PBEsol run on α-Co (remark: without LO-TO splitting) finished: highest phonon wavenumber at q = 0 (without LO–TO splitting) = 262 cm^-1
PBEsol run on Cd2Zn6S7Se [P3m1] finished: hole effective mass (harmonic mean over directions) = 0.505 m_e
PBEsol run on Ga2Se2Te, sheet, on the lattice of Sb2Se2Te (remark: doubtful) finished: near-Fermi-level density of states (DOS, window half-width ≈ 0.2 eV) = 0.516 states/eV per atom
PBE run on TaVO5 [Pm], at 5 GPa (remark: doubtful) finished: theoretical minimum direct band gap = 1.336 eV
PBEsol+D3(BJ) run on AsAlO3 [R3m], at 6 GPa finished: hole effective mass (harmonic mean over directions) = 1.299 m_e
rigid-ion Morse (force field) run on TiGeO4 [Pmmm], +2% uniaxial strain along [100] finished: ΔE vs. the undeformed cell = 4.849 meV/atom, uniaxial stress σ (positive in tension) = 7.705 GPa
rev-vdW-DF2 run on Ti2SSe2Te [P3m1], +1.5% biaxial strain in the (0001) plane finished: strain perpendicular to the (0001) plane = -0.933 %
PBE+D3(BJ) run on tetragonal BiOI [P4/nmm] finished: lattice parameter a = 4.001 Å, unit-cell parameter c = 9.119 Å, density = 8.005 g/cc, avg. NN distance rNN = 2.692 Å, distance from iodine to the closest atom in its first coordination shell = 3.369 Å, distance from iodine to the furthest atom in its first coordination sphere = 4.306 Å; vs experiment: a = 3.984, c = 9.128 Å (tetragonal), density = 7.922 g/cm³ (tetragonal, 298 K)
PBEsol run on Ga2AlP3 [Cmc21], +0.8% biaxial strain in the (100) plane (remark: doubtful: the k-points may have missed a band edge, or a crossing of bands) finished: me* = 0.34 m_e
rev-vdW-DF2 run on Ge2BiSbS5 [R3m] finished: density = 5.007 g/cc, avg. NN distance rNN = 2.644 Å, lattice parameter a = 3.868 Å, unit-cell parameter c = 48.86 Å, avg. 1NN shell distance (S site) = 2.771 Å
MACE-MPA-0 (machine-learned potential) run on ScGa3O6 [P-3m1] finished: formation energy per atom = -2.38 eV per atom
PET-OMat-S (machine-learned potential) run on BaCaLuAsO6 [P42/mmc], -1% biaxial strain in the (001) plane finished: average volume per atom = 12.9 Å^3/atom
PBEsol run on GaP finished: density = 4.167 g/cc, avg. NN distance rNN = 2.353 Å, lattice parameter a = 5.435 Å, mean distance between the gallium site and the 4 closest atoms = 2.353 Å; vs experiment: density = 4.13 g/cm³ (zincblende, 300 K), a = 5.451 Å (zincblende, 300 K)
PBEsol run on NaCaLaI6 [P312] finished: formation energy per atom = -1.67 eV per atom
PBE run on K2PbAs2 [Ibam] (remark: without LO-TO splitting) finished: highest phonon wavenumber at q = 0 (without LO–TO splitting) = 183 cm^-1
r²SCAN run on Hf3S5Se, sheet finished: ionization potential = 6.58 eV
PET-OMAD-S (machine-learned potential) run on TiAl [P-3m1] finished: average volume per atom = 16.4 Å^3/atom
rev-vdW-DF2 run on CsGeBrI2 [P4/mmm] finished: theoretical minimum direct band gap = 0.448 eV
PET-MAD-S 1.6 (machine-learned potential) run on AlB4N5 [R3m], +2% biaxial strain in the (10-10) plane finished: average volume per atom = 7.0 Å^3/atom
SevenNet-0 (machine-learned potential) run on HfTi3O8 [P-42m] finished: average volume per atom = 10.3 Å^3/atom
RPBE run on TiCu2Al [P4/mmm] (remark: without LO-TO splitting) finished: highest phonon wavenumber at q = 0 (without LO–TO splitting) = 312 cm^-1
r²SCAN run on rock-salt InTe, +1% biaxial strain in the (001) plane finished: near-Fermi-level density of states (DOS, window half-width ≈ 0.2 eV) = 0.474 states/eV per atom, ΔE vs. the undeformed cell = 1.226 meV/atom, mean biaxial stress (tension positive) = 0.636 GPa
GLLB-SC run on Sn3N4 [I-43d] (remark: doubtful) finished: hole effective mass (harmonic mean over directions) = 0.988 m_e
PBE run on Si6C5Ge [Cm], at 4 GPa finished: theoretical VBM–CBM gap = 0.00 eV
PBE+D3(BJ) run on ZnSe2 [P63/mmc] (remark: doubtful) finished: near-Fermi-level density of states (DOS, window half-width ≈ 0.2 eV) = 0.706 states/eV per atom
AM05 run on MoFeGa [I4mm], +1.2% uniaxial strain along [001] (remark: doubtful) finished: theoretical VBM–CBM gap = 0.00 eV
PBE run on KNbS3 [R3m], +1.5% uniaxial strain along [0001] finished: theoretical VBM–CBM gap = 0.54 eV
LDA run on Sn3C2Ge [P3m1] finished: near-Fermi-level density of states (DOS, window half-width ≈ 0.2 eV) = 0.157 states/eV per atom
revTPSS run on Sc3BBi [Pm-3m] finished: average volume per atom = 20.2 Å^3/atom
rev-vdW-DF2 run on BP [P-6m2] finished: density = 2.173 g/cc, avg. NN distance rNN = 1.853 Å, lattice parameter a = 3.210 Å, unit-cell parameter c = 7.156 Å, mean distance between the phosphorus site and the 3 closest atoms = 1.853 Å; vs experiment: BP (cubic, F-43m): density = 2.97 g/cm³
r²SCAN run on RhCu2Al6 [P2/m] finished: lattice parameter a = 5.054 Å, length of lattice vector b = 4.203 Å, unit-cell parameter c = 6.896 Å, density = 4.457 g/cc, avg. NN distance rNN = 2.501 Å, β (conventional cell) = 94.72 °
MACE-MPA-0 (machine-learned potential) run on In2GaAlSb4 [Pmm2], +2% uniaxial strain along [010], other dimensions held finished: ΔE vs. the undeformed cell = 3.123 meV/atom, uniaxial stress σ (positive in tension) = 1.495 GPa